Q: What does LAK on r2SCAN geometries give for a Ga atom (bonded to 4 O; 3.47 Å from the defect) at interstitial H (charge -1; as a hydroxyl; nearest metals Ga at 2.4 Å, Ga at 2.5 Å, Ga at 2.6 Å, Ga at 2.8 Å and Zn at 3.0 Å) in non-crystalline Ga-Zn oxide of metal composition Ga:Zn = 2:1 (remark: such values missed their lab check; a learned potential made the glass; metals trap two of the electrons; includes a lasting rearrangement of the glass)?
A: The ⁷¹Ga quadrupolar coupling constant C_Q is 14.0 MHz.

Task: estimate the HSE06 on r2SCAN geometries result for a Ga atom (bonded to 4 O; 3.69 Å from the defect) at an O vacancy (charge 0; the missing O was bonded to 3 Ga; nearest metals Ga at 1.4 Å, Ga at 1.7 Å, Ga at 2.8 Å, Ga at 3.1 Å and Ga at 3.3 Å) in non-crystalline In-Ga oxide of metal composition In:Ga = 1:5 (remark: such values missed their lab check; a learned potential made the glass; includes a lasting rearrangement of the glass).
Answer: ⁷¹Ga quadrupolar coupling constant C_Q 14.4 MHz

Task: estimate the LAK on r2SCAN geometries result for a Ga atom (bonded to 4 O; 2.51 Å from the defect) at interstitial H (charge -1; as a hydroxyl; nearest metals Ga at 2.5 Å, Ga at 2.5 Å, Ga at 2.7 Å, Ga at 2.9 Å and Ga at 3.1 Å) in amorphous Ga2O3 (remark: such values missed their lab check; a learned potential made the glass; metals trap two of the electrons).
Answer: ⁷¹Ga quadrupolar coupling constant C_Q 20.2 MHz

Q: What does HSE06 on r2SCAN geometries give for a Ga atom (with a share of the trapped electrons; neighbours O at 1.85, 1.87 and 1.89 Å; nearest metal Ga at 2.46 Å; 1.64 Å from the defect) at an O vacancy with one H 2.2 Å away (charge -1; as H on metal; the missing O was bonded to 2 Ga and 2 Zn; the metals nearest to the vacant site are Ga at 1.4 Å, Ga at 1.6 Å, Zn at 2.1 Å, Zn at 2.6 Å and Zn at 2.7 Å) in non-crystalline Ga-Zn oxide of metal composition Ga:Zn = 1:1 (remark: such values missed their lab check; a learned potential made the glass; metals trap two of the electrons; the sign means little, as η is near 1)?
A: The ⁷¹Ga quadrupolar coupling constant C_Q is 20.7 MHz and the η_Q is 0.91.

Task: estimate the HSE06 on r2SCAN geometries result for a Ga atom (bonded to 4 O at 1.82 to 1.91 Å) (the lower in coupling of 2 such) in non-crystalline In-Ga oxide of metal composition In:Ga = 1:2 (quenched sample no. 3, free of defects) (remark: such values missed their lab check; a learned potential made the glass).
Answer: ⁷¹Ga quadrupolar coupling constant C_Q -15.0 MHz

Task: estimate the r2SCAN result for a Ga atom (bonded to 4 O; 3.06 Å from the defect) at an O vacancy holding two H (charge 0; as two H on metals; the missing O was bonded to 1 In, 2 Ga and 1 Zn; nearest metals Ga at 2.0 Å, Ga at 2.2 Å, In at 2.3 Å, Zn at 2.8 Å and Ga at 3.4 Å) in In-Ga-Zn oxide (amorphous, 2:3:1 metal atomic ratio) (remark: such values missed their lab check; a learned potential made the glass).
Answer: ⁷¹Ga quadrupolar coupling constant C_Q -14.2 MHz and η_Q 0.55

Task: estimate the HSE06 on r2SCAN geometries result for a Ga atom (with a share of the trapped electrons; neighbours O at 1.87, 1.89 and 1.95 Å; nearest metal Ga at 2.39 Å; 4.68 Å from the defect) at interstitial H (charge -1; as a hydroxyl; nearest metals Ga at 2.4 Å, Zn at 2.5 Å, Zn at 2.5 Å, Ga at 2.6 Å and Ga at 2.7 Å) in non-crystalline Ga-Zn oxide of metal composition Ga:Zn = 5:1 (remark: such values missed their lab check; a learned potential made the glass; metals trap two of the electrons; includes a lasting rearrangement of the glass; the sign means little, as η is near 1).
Answer: ⁷¹Ga quadrupolar coupling constant C_Q 20.9 MHz and η_Q 0.98

Task: estimate the HSE06 on r2SCAN geometries result for a Ga atom (bonded to 5 O at 1.85 to 2.12 Å) in amorphous In-Ga oxide (In:Ga = 1:1) (defect-free, quenched sample 6) (remark: such values missed their lab check; a learned potential made the glass).
Answer: ⁷¹Ga quadrupolar coupling constant C_Q -30.9 MHz

Task: estimate the r2SCAN result for a Ga atom (bonded to 4 O; to 5 O without the defect; 3.76 Å from the defect) at an O vacancy (charge +2; the missing O was bonded to 3 In; nearest metals In at 2.3 Å, In at 2.5 Å, In at 2.8 Å, In at 3.0 Å and In at 3.1 Å) in amorphous In-Ga-Zn oxide (In:Ga:Zn = 4:1:1) (remark: such values missed their lab check; a learned potential made the glass).
Answer: ⁷¹Ga quadrupolar coupling constant C_Q 15.1 MHz and η_Q 0.70

Q: What does HSE06 on r2SCAN geometries give for a Ga atom (bonded to 5 O; to 4 O without the defect; 2.48 Å from the defect) at an O vacancy holding two H (charge +2; as one H on metal and a hydroxyl; the missing O was bonded to 2 Ga and 1 Zn; nearest metals Ga at 1.8 Å, Ga at 1.9 Å, Zn at 2.6 Å, Ga at 2.9 Å and Ga at 3.7 Å) in In-Ga-Zn oxide (amorphous, 1:4:1 metal atomic ratio) (remark: such values missed their lab check; a learned potential made the glass)?
A: The ⁷¹Ga quadrupolar coupling constant C_Q is 13.5 MHz.

Task: estimate the HSE06 on r2SCAN geometries result for a Ga atom (bonded to 5 O at 1.87 to 2.08 Å) in In-Ga-Zn oxide (amorphous, 1:2:1 metal atomic ratio) (quenched sample no. 7, free of defects) (remark: such values missed their lab check; a learned potential made the glass).
Answer: ⁷¹Ga quadrupolar coupling constant C_Q -20.2 MHz

Q: What does HSE06 on r2SCAN geometries give for a Ga atom (neighbours O at 1.87, 1.89, 1.90 and 1.93 Å; H at 1.86 Å; nearest metal In at 3.12 Å; 1.86 Å from the defect) at an O vacancy holding one H (charge -1; as H on metal; the missing O was bonded to 2 In and 1 Ga; nearest metals Ga at 1.9 Å, In at 2.1 Å, In at 2.3 Å, In at 3.2 Å and Ga at 3.3 Å) in amorphous In-Ga oxide (In:Ga = 2:1) (remark: such values missed their lab check; a learned potential made the glass; metals trap two of the electrons, and in HSE06 such forms are almost never as stable as charge +1; the sign means little, as η is near 1)?
A: The ⁷¹Ga quadrupolar coupling constant C_Q is 10.2 MHz and the η_Q is 0.98.

Q: What does HSE06 on r2SCAN geometries give for a Ga atom (bonded to 4 O; 3.72 Å from the defect) at interstitial H (charge -1; as H on metal; nearest metals Zn at 1.6 Å, Ga at 1.7 Å, Ga at 3.5 Å, In at 3.5 Å and In at 3.6 Å) in In-Ga-Zn oxide (amorphous, 1:1:2 metal atomic ratio) (remark: such values missed their lab check; a learned potential made the glass; usually not the lowest form at this charge; the sign means little, as η is near 1)?
A: The ⁷¹Ga quadrupolar coupling constant C_Q is 16.5 MHz.

Q: What does HSE06 on r2SCAN geometries give for a Ga atom (with a share of the trapped electrons; neighbours O at 1.88, 1.89 and 1.95 Å; nearest metal Zn at 2.46 Å; 1.91 Å from the defect) at an O vacancy (charge 0; the missing O was bonded to 1 Ga and 3 Zn; nearest metals Zn at 1.2 Å, Ga at 1.9 Å, Zn at 2.3 Å, Zn at 2.6 Å and Zn at 3.6 Å) in In-Ga-Zn oxide (amorphous, 2:1:2 metal atomic ratio) (remark: such values missed their lab check; a learned potential made the glass)?
A: The ⁷¹Ga quadrupolar coupling constant C_Q is 19.7 MHz and the η_Q is 0.69.

Q: What does r2SCAN give for a Ga atom (bonded to 4 O at 1.84 to 1.86 Å) in non-crystalline Ga-Zn oxide of metal composition Ga:Zn = 1:2 (quenched sample no. 4, free of defects) (remark: such values missed their lab check; a learned potential made the glass)?
A: The ⁷¹Ga quadrupolar coupling constant C_Q is 10.1 MHz and the η_Q is 0.59.

Task: estimate the HSE06 on r2SCAN geometries result for a Ga atom (bonded to 5 O; 3.29 Å from the defect) at an O vacancy holding two H (charge 0; as two H on metals; the missing O was bonded to 3 In and 1 Ga; nearest metals In at 2.1 Å, Ga at 2.2 Å, In at 2.4 Å, In at 2.4 Å and Ga at 3.7 Å) in In-Ga-Zn oxide (amorphous, 3:2:1 metal atomic ratio) (remark: such values missed their lab check; a learned potential made the glass).
Answer: ⁷¹Ga quadrupolar coupling constant C_Q -30.7 MHz

Q: What does HSE06 on r2SCAN geometries give for a Ga atom (bonded to 4 O at 1.81 to 1.88 Å) (the lower in coupling of 2 such) in non-crystalline Ga-Zn oxide of metal composition Ga:Zn = 1:5 (quenched sample no. 5, free of defects) (remark: such values missed their lab check; a learned potential made the glass)?
A: The ⁷¹Ga quadrupolar coupling constant C_Q is -13.0 MHz.

Task: estimate the LAK on r2SCAN geometries result for a Ga atom (bonded to 4 O; 3.00 Å from the defect) at interstitial H (charge -1; as H on metal; nearest metals Zn at 1.6 Å, Ga at 2.2 Å, Ga at 2.6 Å, Ga at 3.0 Å and Zn at 3.1 Å) in In-Ga-Zn oxide (amorphous, 1:1:4 metal atomic ratio) (remark: such values missed their lab check; a learned potential made the glass; usually not the lowest form at this charge; includes a lasting rearrangement of the glass).
Answer: ⁷¹Ga quadrupolar coupling constant C_Q -21.1 MHz

Task: estimate the HSE06 on r2SCAN geometries result for a Ga atom (bonded to 4 O; 3.55 Å from the defect) at interstitial H (charge -1; as a hydroxyl; nearest metals Zn at 2.4 Å, Zn at 2.4 Å, Zn at 2.4 Å, Ga at 2.6 Å and In at 2.7 Å) in In-Ga-Zn oxide (amorphous, 1:3:2 metal atomic ratio) (remark: such values missed their lab check; a learned potential made the glass; metals trap two of the electrons, and in HSE06 such forms are almost never as stable as charge +1; includes a lasting rearrangement of the glass).
Answer: ⁷¹Ga quadrupolar coupling constant C_Q -21.9 MHz

Q: What does r2SCAN give for a Ga atom (bonded to 4 O; 3.88 Å from the defect) at an O vacancy with one H 3.6 Å away (charge -1; as H on metal; the missing O was bonded to 3 In and 1 Ga; the metals nearest to the vacant site are Zn at 1.5 Å, Ga at 1.6 Å, In at 2.5 Å, Zn at 2.8 Å and Zn at 3.5 Å) in amorphous In-Ga-Zn oxide (In:Ga:Zn = 3:1:2) (remark: such values missed their lab check; a learned potential made the glass; it may ionize in a larger cell; metals trap two of the electrons, and in HSE06 such forms are almost never as stable as charge +1)?
A: The ⁷¹Ga quadrupolar coupling constant C_Q is 12.1 MHz and the η_Q is 0.68.

Q: What does r2SCAN give for a Ga atom (bonded to 4 O; 2.98 Å from the defect) at interstitial H (charge +1; as a hydroxyl; nearest metals Zn at 2.4 Å, In at 2.5 Å, Zn at 2.7 Å, In at 2.7 Å and Ga at 3.0 Å) in amorphous In-Ga-Zn oxide (In:Ga:Zn = 2:1:3) (remark: such values missed their lab check; a learned potential made the glass; includes a lasting rearrangement of the glass)?
A: The ⁷¹Ga quadrupolar coupling constant C_Q is -9.7 MHz and the η_Q is 0.84.

Task: estimate the HSE06 on r2SCAN geometries result for a Ga atom (bonded to 5 O; 2.43 Å from the defect) at interstitial H (charge -1; as a hydroxyl; nearest metals Ga at 2.4 Å, In at 2.5 Å, Ga at 2.7 Å, Zn at 2.7 Å and In at 2.7 Å) in amorphous In-Ga-Zn oxide (In:Ga:Zn = 2:1:1) (remark: such values missed their lab check; a learned potential made the glass; metals trap two of the electrons, and in HSE06 such forms are almost never as stable as charge +1; includes a lasting rearrangement of the glass).
Answer: ⁷¹Ga quadrupolar coupling constant C_Q -16.2 MHz

Task: estimate the r2SCAN result for a Ga atom (bonded to 4 O; 3.67 Å from the defect) at an O vacancy with one H 2.2 Å away (charge -1; as H on metal; the missing O was bonded to 1 In, 1 Ga and 1 Zn; the metals nearest to the vacant site are In at 1.6 Å, Ga at 1.7 Å, Zn at 2.5 Å, Zn at 2.7 Å and Ga at 3.7 Å) in amorphous InGaZnO4 (remark: such values missed their lab check; a learned potential made the glass; metals trap two of the electrons, and in HSE06 such forms are almost never as stable as charge +1).
Answer: ⁷¹Ga quadrupolar coupling constant C_Q -13.2 MHz and η_Q 0.68

Task: estimate the r2SCAN result for a Ga atom (bonded to 5 O; 3.98 Å from the defect) at interstitial H (charge +1; as a hydroxyl; nearest metals In at 2.6 Å, In at 2.6 Å, In at 2.6 Å, In at 2.8 Å and In at 3.2 Å) in amorphous In-Ga oxide (In:Ga = 3:1) (remark: such values missed their lab check; a learned potential made the glass; includes a lasting rearrangement of the glass).
Answer: ⁷¹Ga quadrupolar coupling constant C_Q 21.7 MHz and η_Q 0.39